Computed values

SrCaCd2 (space group Fm-3m) by LDA => volume 27.7 Å³ per atom